Computed values

Task: estimate the r2SCAN result for interstitial H near the Si3N4/Si(111) interface (0.3 Å into the Si from interface 1, bonded to 1 N at charge +1, bonded to 1 Si at charge -1) (remark: one site in one model; its depth differs with its charge; the same calculation in HSE06 missed its lab check).
Answer: effective electron correlation energy, U_eff, of the defect in charge state 0 -0.17 eV

Task: estimate the HISS result for an As vacancy near the interface of Al2O3 on As-terminated In0.5Ga0.5As(001) (6.8 Å into the In0.5Ga0.5As from interface 1, the upper As-terminated (001) face of In0.5Ga0.5As against Al2O3, at a site bonded to 2 Ga + 2 In) (remark: one site in one model; the same calculation in HSE06 missed its lab check).
Answer: effective electron correlation energy, U_eff, of the defect in charge state +2 -0.58 eV, effective electron correlation energy, U_eff, of the defect in charge state +1 1.36 eV and effective electron correlation energy, U_eff, of the defect in charge state 0 -0.01 eV

Q: What does HISS give for interstitial O near the SiO2/Al0.25Ga0.75N interfaces on both polar faces (5.1 Å into the Al0.25Ga0.75N from interface 2, the N face, (000-1), of Al0.25Ga0.75N against SiO2, bonded to 2 Al + 2 Ga at charge +2, bonded to 3 Al at charge -2) (remark: one site in one model; includes a wider rearrangement of the stack; the defect moves or rebonds away from this site; the same calculation in HSE06 missed its lab check)?
A: The effective electron correlation energy, U_eff, of the defect in charge state +1 is 0.57 eV and the effective electron correlation energy, U_eff, of the defect in charge state 0 is 1.58 eV.

Task: estimate the r2SCAN result for interstitial C close to the interface of a nitrided SiO2 layer on 4H-SiC(11-20) (0.1 Å into the amorphous SiO2 from interface 2, bonded to 1 H + 1 N + 1 Si at charge +2, bonded to 1 O + 2 Si at charge -2) (remark: one site in one model; includes a wider rearrangement of the stack; its rebonding leaves an atom further out short of a bond; the defect moves or rebonds away from this site; the same calculation in HSE06 missed its lab check).
Answer: effective electron correlation energy, U_eff, of the defect in charge state 0 3.48 eV